Simulation summary

At the ωB97M-V with measured sublimation enthalpies and rev-vdW-DF2's formation energy of the solid level, the reaction 1/2 [Cu(iPr-amd)]2(g) + 25/6 [AlH(CH3)2]2(g) → CuAl2(s) + 1/3 Al(iPr-amd)(CH3)2(g) + 2/3 AlH2(iPr-amd)(g) + 16/3 Al(CH3)3(g) + 7/2 H2(g) (iPr-amd: N,N'-diisopropylacetamidinate) (remark: this method missed its lab check) shows a reaction enthalpy at 298 K of 0.60 eV. At the ωB97M(2) with measured sublimation enthalpies level, the reaction Ir(C2H4)2(acac)(g) + 47/4 O2(g) → Ir(s) + 9 CO2(g) + 15/2 H2O(g) (acac: acetylacetonate) (remark: the same calculation in ωB97M-V missed its lab check) shows a reaction enthalpy at 298 K of -51.44 eV.